First-principles data

With r2SCAN, we obtain for Ta diffusing by the vacancy mechanism in Ti2CN (I41/amd) (atomically ordered alloy, impurity substituting for titanium and paired with a vacant titanium site) a Bader charge of Ta in the lowest-energy configuration of 2.19 e, a magnetic moment of the tantalum atom in the minimum-energy configuration of 0 Bohr magnetons, a ΔV_rel (ground state) of 0.7 Å3, a minimum Ta-N distance in the ground state of 2.08 Å and a minimum Ta-C distance in the ground state of 2.11 Å.
With r2SCAN, we obtain for an In atom (bonded to 6 O; 3.26 Å from the defect) at interstitial H (charge -1; as H on metal; nearest metals Zn at 1.6 Å, In at 1.8 Å, Zn at 2.4 Å, Zn at 2.9 Å and Zn at 3.1 Å) in amorphous In-Zn oxide (In:Zn = 1:2) (remark: not checked against measurements; a learned potential made the glass; usually not the lowest form at this charge; without the cell's charged background, about 0.2 eV higher per unit of positive charge; with the core hole its sign may differ) an initial-state chemical shift of the In 1s binding energy from its mean in the defect-free film of -0.26 eV and an initial-state In 1s core-level binding energy shift relative to the same atom in the defect-free structure of -0.07 eV.
Calculations on a Ga–O defect pair (Ga_Si–O_i) in 4H-silicon carbide (most favourable atomic arrangement for each defect charge) with DD-r2SCAN (remark: not checked against measurements) yield a relaxation volume in charge state 0 of 14.4 Å3, a slope of the defect formation energy versus biaxial strain in the (001) plane (tensile positive) for charge state 0 of -320 meV/%, a rate of change of the formation energy with uniaxial-stress tensile strain along [100], q = 0, lowest value over orientations of -154 meV/% and a dE_f/dε for uniaxial stress ∥ [100] (ε > 0 in tension, q = 0, max. over orientations) of -75 meV/%.
With r2SCAN+rVV10, we obtain for the band of the umbrella of CH3 bonded to Ru and Si (2 modes per cell) at the reacting site before the step SiMe3* → SiMe2* + Me* (earlier: SiMe3(NMe2) dissociates at its bond to NMe2) on clean (0001) surface of ruthenium (simulation cell of 1.0 nm²) (remark: such values missed their lab check in r2SCAN+rVV10) an intensity-weighted mean harmonic frequency of 1301 cm^-1 and a vibrational wavenumber in the harmonic approximation with hydrogen exchanged for deuterium of 987 cm^-1.
Calculations on an In atom (bonded to 5 O at 2.12 to 2.22 Å) in amorphous In-Ga mixed oxide with a molar In-to-Ga ratio of 1:1 (defect-free, melt-quenched sample 5) with r2SCAN with semicore states (remark: such values missed their lab check, which had only other elements; a learned potential made the glass) yield a nuclear quadrupole interaction constant C_Q(¹¹⁵In) of 234 MHz.
Calculations on Ru substituting for Zn in ordered Mg0.125Zn0.875Se (F-43m) (ordered compound, not a random alloy, Wyckoff site 4b, 4 × Se at d_avg = 2.47 Å) with r2SCAN with HSE06 band edges (remark: such peaks were too low in GaN) yield a PL peak position for radiative hole capture by the -1 charge state of 1.69 eV.
With harmonic transition-state theory on RPBE//rev-vdW-DF2, we obtain for CH3CH(CH3)OH(ad) → CH3CH(CH2)OH(ad) + H(ad) on Cp/Mo(110) (Cp precoverage 2.3 × 10¹⁴ cm⁻²) (A = 1.75 nm²) (remark: any barrier to entering the layer is left out; may be too fast, as any rise to the separated fragments isn't counted) a log10 of the probability of reaction per impinging gas molecule at 300 °C, provided the layer does not block it of -16.1.
With r2SCAN+rVV10, we obtain for the band of the O-H stretch of weakly hydrogen-bonded OH bonded to Si (the higher in wavenumber of 2 such; one mode per cell) at the reacting site after the step La-O-H* + HfCl4 → La-O-HfCl3* + HCl (earlier: LaCp3 binds at O-H and loses Cp as CpH, then H2O replaces the grafted group's Cp with OH, releasing CpH (twice)) on α-cristobalite SiO2(101) with 4.9 single silanols per nm² (1.6 nm² cell) (remark: such values missed their lab check in r2SCAN+rVV10; the product may have lower forms) a harmonic vibrational wavenumber ν̃ of 3727 cm^-1 and a vibrational wavenumber in the harmonic approximation with hydrogen exchanged for deuterium of 2715 cm^-1.
With LDA, we obtain for a bilayer of GaSe-type Ga2SSe (Se-Ga-Ga-S from the bottom) on ZrS2 in AbC AccA stacking (sites labeled bottom to top, uppercase for anions and lowercase for cations, strained to the same lattice parameter) (remark: not checked against measurements) an absolute VBM position (referenced to the vacuum above) of -6.163 eV and a CBM energy referenced to the top-surface vacuum level of -5.655 eV.
With HSE06 ΔSCF on r2SCAN+rVV10 geometries, we obtain for a Sb atom (in C4H12N2Sb; bonded to 2 N, and to O of the surface) of the adsorbed product of the step O-H* + Sb(NMe2)3 → O-Sb(NMe2)2* + HNMe2 on hydroxylated α-Al2O3(0001) (15.3 bridging OH/nm²) (θ = 0.73 nm⁻²) (remark: its lab check passed, but had no case like this; its calibration, in a metal, may not carry over; the product may have lower forms; less sure, as electrons probably drifted into a level that the hole pulls down) a Sb 3d5/2 binding energy (referenced to the vacuum level of the adsorbate-free surface, calibrated to one measured line) of 534.16 eV.
With r2SCAN+rVV10, we obtain for ZrO2 in space group Pca2₁ (No. 29) ((101)-oriented layer strained biaxially by 0%, whole-crystal polarization flip in which oxygen goes through the planes of metal atoms, by way of Pbcm) a transition-state volume per cation of 33.36 Å3 and a theoretical VBM–CBM gap (at the transition state) of 4.50 eV.
With LDA, we obtain for wurtzite GaN with Dy on 4.17% of the cation sites (stress-free, one quasi-random Ga46Dy2N48 cell, uniform polarization reversal through the layered hexagonal structure) (remark: not checked against measurements) a barrier height for polarization switching of 450.0 meV per formula unit, an energy of the switched state relative to the initial state, with the dopant sites unchanged of 0.0 meV per formula unit and a ferroelectric polarization P_s along c, half of the total reversal 2P_s of 133.7 μC/cm2.
Calculations on cyclo[C(CH3)(SiH3)CHCHCHCH]/HfSi(210) (Si termination, b < c < a) with detailed balance with unit sticking on optB88-vdW//rev-vdW-DF2 (remark: the same calculation in rev-vdW-DF2 missed its lab check on binding energies) yield a log10 of the desorption rate constant in s⁻¹ at 200 °C of -1.6, a log10 of the desorption rate constant in s⁻¹ at 300 °C of 1.9 and a log10 of the desorption rate constant in s⁻¹ at 400 °C of 4.3.
Calculations on a N–Si defect pair (N_P–Si_Ga) in GaP (gallium phosphide) (charge 0, spin 1/2, about Cs symmetry, nucleus: Ga with 4 P at 2.35 to 2.41 Å, 4.07 Å from the atom with the most spin, mean of 2 alike) with r2SCAN on HSE06 geometries (remark: probably depends on the cell's size; the isotropic part lacks core polarization; in a test radical the isotropic part was over 25% off the all-electron value) yield an A_iso(⁶⁹Ga) of 195 MHz and a dipolar hyperfine coupling T(⁶⁹Ga) (A∥ = A_iso + 2T) of 4.90 MHz.
With rev-vdW-DF2, we obtain for SiF4 adsorbed on Si-terminated IrSi(011) (b < a < c) precovered with 5.1 Cl nm⁻² (A = 1.57 nm²) an adsorbate net charge from Bader charge analysis of -0.04 e, a Δφ on adsorption of 0.03 eV and a highest-frequency harmonic mode of the adsorbate of 983 cm^-1.
Calculations on the band of the rock of CH3 bonded to N (the lower in wavenumber of 2 such; 2 modes per cell) at the reacting site before the step N-Hf(NH2)(NEtMe)2* + NH3 → N-Hf(NH2)2(NEtMe)* + HNEtMe (earlier: Hf(NEtMe)4 binds at N-H and loses NEtMe as HNEtMe, then NH3 replaces the grafted group's NEtMe with NH2, releasing HNEtMe) on (0001) surface of β-Si3N4 bearing 6.0 NH2 and 6.0 NH per square nanometer (simulation cell of 1.5 nm²) with PBEsol (remark: such values missed their lab check in r2SCAN+rVV10) yield an intensity-weighted mean harmonic frequency of 1074 cm^-1.
With HSE06 on r2SCAN geometries, we obtain for an O atom (bonded to 2 Ga and 1 Zn; 3.96 Å from the defect) at an O vacancy holding one H (charge +1; as H on metal; the missing O was bonded to 1 In and 2 Ga; nearest metals Ga at 1.6 Å, In at 2.5 Å, Ga at 2.8 Å, Ga at 2.8 Å and In at 3.2 Å) in amorphous oxide with a metal composition of In:Ga:Zn = 2:3:1 (remark: such values missed their lab check; a learned potential made the glass; includes a lasting rearrangement of the glass) a ¹⁷O NMR quadrupolar coupling parameter C_Q of 6.24 MHz.
Calculations on gaseous Ti((CH3)3CNH)(N(CH3)2)3 with ωB97X-D3(BJ) yield a μ of 0.19 D.
Calculations on rutile TiO2 codoped with 2 La_Ti and 1 W_Ti per 16 f.u. (most stable configuration found, fully relaxed cell, P1 symmetry) with r2SCAN+rVV10 (remark: not checked against measurements; the rutile cell is partly reconstructed; the rutile cell can't hold a distortion that may lower it) yield a relative contribution of O orbitals to the VB edge of 0.97, a Ti weight at the conduction band minimum (CBM) of 0.84, an O weight at the conduction band minimum (CBM) of 0.08 and a W weight at the conduction band minimum (CBM) of 0.07.
With PBEsol on HSE06 geometries, we obtain for interstitial H (charge -1; 4.5 Å into the amorphous SiO2 from the interface; nearest its centre are H at 0.0 Å, Si at 1.5 Å and O at 2.3 Å) in a stack of amorphous SiO2 capped with amorphous Al2O3 (remark: atoms' shifts narrowly missed their lab check; one small model of the interface) a defect-induced initial-state ΔE_B(Si 2p) for one atom at a distance of 1.5 Å from the defect center of -1.98 eV, a defect-induced O 1s XPS binding energy shift in the initial-state approximation for the one atom of the lower-valued of 2 types located 2.3 Å from the center of the defect of -2.32 eV, an initial-state O 1s core-electron binding energy shift (ΔCEBE) induced by the defect on one atom lying 2.3 Å from its centre, the higher in value of 2 classes at that radius of -2.21 eV, a defect-induced initial-state O 1s binding-energy shift for one atom 2.7 Å from the defect center (3rd highest value among 3 site types at that distance) of -1.81 eV, a defect-induced O 1s core-level binding energy shift (initial-state approximation, single atom at 2.7 Å from the defect centre, 2nd highest in value of 3 groups there) of -1.61 eV and an initial-state contribution to the defect-induced O 1s binding-energy shift ΔE_B of an individual atom 2.7 Å from the defect center (algebraically largest of 3 distinct shifts at that distance) of -0.79 eV.
Calculations on the reaction Ge-Se + H2 → Ge-H + H-Se of one molecule with one Ge-Se bond in amorphous phase of GeSe (representative scissile bond of 2.52 Å, attacked Ge center 3-fold coordinated by Se, departing Se 2-fold by Ge with a bond angle of 109°) with transition-state theory on r2SCAN+rVV10 (remark: not checked against measurements; a learned potential made the glass; may be several orders of magnitude too high; the attacked bond doesn't fully break; no tunnelling or back reaction) yield a log₁₀ of the elementary-step rate constant in s⁻¹ once the molecule has reached the bond, at 25 °C of -10.4.
Calculations on an O atom (bonded to 2 Ga and 1 Zn at 1.86 to 2.02 Å) in amorphous Ga-Zn mixed oxide with a molar Ga-to-Zn ratio of 5:1 (defect-free, melt-quenched sample 5) with LAK on r2SCAN geometries (remark: such values missed their lab check; a learned potential made the glass; the sign means little, as η is near 1) yield a ¹⁷O NMR quadrupolar coupling parameter C_Q of -4.13 MHz.
Calculations on a shorted capacitor of wurtzite ZnO (0001) between Hf(0001) electrodes (8 cation planes thick, hcp Hf strained to fit the film, single domain, planes counted from the interface that the polarization points away from) with r2SCAN+rVV10 (remark: not checked against measurements; an interface reacted) yield an average Bader charge of the cations in cation plane 7 of 0.91 e and an average Bader charge of the cations in cation plane 8 of 0.31 e.
Calculations on Mn substituting for Sn in cassiterite (tin dioxide) (uncharged, 3 unpaired e⁻) with HSE06 yield a distance between Mn and its 4 nearest O neighbours of 1.94 Å, a radial force constant k_r between Mn and each of its 4 nearest O neighbours of 3.9 eV/Å², an interatomic distance r between Mn and its 5th–6th closest O atoms of 1.95 Å and a bond-stretching force constant k between Mn and its 5th through 6th closest O atoms of 2.6 eV/Å².
With r2SCAN-D4//ωB97X-D3(BJ), we obtain for the gas-phase dissociative ionization e⁻ + PCl2(hmds) → PCl(hmds) + Cl⁺ + 2 e⁻ (hmds: bis(trimethylsilyl)amido) (remark: not checked against measurements) a thermodynamic threshold (T = 0 K) of 16.34 eV.
Calculations on the ligand transfer F* + Zn(acac)2 → acac* + ZnF(acac), which hands acac to the added Al atom (originally bonded to 5 F) on α-AlF3 (01-12) surface with one additional AlF3 unit on it (cell area 1.92 nm²) with HSE06-D3(BJ)//r2SCAN+rVV10 (remark: not checked against measurements) yield an adsorption energy of the unreacted molecule (negative = exothermic) of -2.13 eV and a ΔE_r between separated reactants and separated products, surface in its lowest-lying structure found of -0.13 eV.
Calculations on vanadium diffusing by the vacancy mechanism in RuSi (ruthenium monosilicide) (Pm-3m) (Ru-site substitutional–vacancy pair, vacancy also on the Ru site) with PBEsol on r2SCAN geometries (remark: not checked against measurements) yield a vacancy–solute binding energy, positive for attraction of -0.19 eV.
With r2SCAN-D4/SMD//B3LYP-D4, we obtain for the aqueous reaction in which F⁻ breaks the Ge-Ge bond of the Ge model cluster GeH2(GeH3)-GeH3 (1 further explicit water, etchant at 1 mol/L, direct path with no adduct) (remark: this method missed its lab check; with so few waters the barrier may be far off; ωB97M-V's barriers for Ge and SiGe are far above those from measured etch rates) a Gibbs free energy barrier at 25 °C (largest rise from the reactants or any preceding minimum) of 109.6 kJ/mol and a log10 of the Eyring rate constant per bond (s⁻¹) at 25 °C and 1 M etchant of -6.4.
With r2SCAN+rVV10//rev-vdW-DF2, we obtain for O2* dissociation to 2 O* on Rh(211) + 1.7 MeCp/nm² (A = 1.78 nm²) (remark: the same calculation in rev-vdW-DF2 missed its lab check on clean surfaces' barriers; the layer has a lower arrangement that the search missed; counts from the reactant's rearranged layer; the top may be too high, as its layer is in a higher form than the reactant's; the slab's lower magnetic state isn't used) a reverse activation energy relative to the separately adsorbed products of 2.80 eV.
With ωB97M-V/SMD//B3LYP-D4 with no outer waters, we obtain for aqueous [Ni(NH3)5(H2O)]³⁺ (octahedral, doublet) a lowest nickel–ammonia Wiberg bond order of 0.29, a maximum Ni-ammine Wiberg bond order of 0.40 and a Wiberg bond index (WBI) of the Ni–water bond of 0.13.
With harmonic transition-state theory on r2SCAN+rVV10//rev-vdW-DF2, we obtain for bond scission in Si3H8* to give SiH3SiH2* and SiH3* on Si-terminated TaSi2(10-12) with a pre-existing Br adlayer of 7.9 atoms per nm² (A = 1.53 nm²) (remark: the same calculation in rev-vdW-DF2 missed its lab check on clean surfaces' barriers; the layer has a lower arrangement that the search missed; the surface itself rearranges; the layer rearranges into a higher form than its reference, and a lower one may exist; may include a further rebuilding of the surface; only an estimate, as no saddle converged) a log10 of the probability of reaction per impinging gas molecule at 300 °C, provided the layer does not block it of -27.8.
Calculations on the homogeneous gas reaction in which TaBr5 and GeH4 swap ligands to yield TaHBr4 and GeH3Br with PBE0-D3(BJ)//ωB97X-D3(BJ) (remark: not checked against measurements) yield a 298 K reaction enthalpy of 40.2 kJ/mol.